DFT results

## wurtzite GaN (space group P63mc), vacancy of Ga, charge 0, spin 3/2, about C3v symmetry, nucleus: Ga with 4 N at 1.92 to 1.95 Å, 1.92 Å from the atom with the most spin, mean of 3 alike
DFT-HSE06 results
⁶⁹Ga quadrupolar coupling constant CQ: -6.99 MHz
quadrupolar asymmetry parameter ηQ: 0.57
Voronoi spin population of the atom: -0.003 electrons
PAW-sphere s spin population of the atom: -0.005 electrons
integrated p spin density inside the atomic PAW sphere: -0.008 electrons
d contribution to the site's PAW-sphere spin magnetisation: 0.009 electrons